Computed values

The Ir_Si defect in 4H-carborundum (4H polytype, charge -2, spin 3/2, on the hexagonal site of Si, about C3v symmetry) was studied in r2SCAN on HSE06 geometries, where its net spin on all the C atoms equals 1.16 electrons, its net spin on all the Ir atoms equals 1.21 electrons and its net spin on all the Si atoms equals 0.63 electrons.
The Pd_C defect in carbon (No. 227) (charge -2, spin 1, about C3v symmetry) was studied in PBEsol on HSE06 geometries, where its net spin on all the C atoms equals 1.45 electrons and its net spin on all the Pd atoms equals 0.55 electrons.
Within PBEsol on HSE06 geometries, the (Ge_Si–C_Si) defect complex in β-trisilicon tetranitride (charge -1, spin 1/2, about C1 symmetry) is found to have a net spin on all the C atoms of 0.52 electrons, a net spin on all the Ge atoms of 0.05 electrons, a net spin on all the N atoms of 0.27 electrons and a net spin on all the Si atoms of 0.15 electrons.
The (Hf_Zr–C_O) defect complex in m-zirconium(IV) oxide (charge +1, spin 1/2, on the O site with 3 Zr at a mean 2.09 Å, about C1 symmetry) was studied in r2SCAN on HSE06 geometries, where its net spin on all the C atoms equals 0.70 electrons, its net spin on all the Hf atoms equals 0.01 electrons, its net spin on all the O atoms equals 0.22 electrons and its net spin on all the Zr atoms equals 0.06 electrons.
Within DFT-HSE06, the (Ti_Hf–C_O) defect complex in hafnium zirconate (No. 7) (polar orthorhombic phase, Hf and Zr in alternate (001) planes, charge -1, spin 1/2, on the O site with 2 Hf and 1 Zr at a mean 2.11 Å, about C1 symmetry) (remark: this charge is never the stable one) is found to have a net spin on all the C atoms of 0.68 electrons, a net spin on all the Hf atoms of 0.01 electrons, a net spin on all the O atoms of 0.20 electrons, a net spin on all the Ti atoms of 0.09 electrons and a net spin on all the Zr atoms of 0.02 electrons.
Within DD-PBE0 on HSE06 geometries, the (Zr_Hf–C_O) defect complex in baddeleyite-type hafnium(IV) oxide (charge -1, spin 1/2, on the O site with 4 Hf at a mean 2.20 Å, about C1 symmetry) (remark: this charge is never the stable one) is found to have a net spin on all the C atoms of 0.69 electrons, a net spin on all the Hf atoms of 0.09 electrons, a net spin on all the O atoms of 0.18 electrons and a net spin on all the Zr atoms of 0.03 electrons.
Within r2SCAN on HSE06 geometries, C on O's site next to Ti on In's site in bixbyite In2O3 (Ia-3) (charge +2, spin 1/2, on the In site with 6 O at a mean 2.19 Å, about C1 symmetry) is found to have a net spin on all the C atoms of 0.56 electrons, a net spin on all the In atoms of 0.10 electrons, a net spin on all the O atoms of 0.32 electrons and a net spin on all the Ti atoms of 0.02 electrons.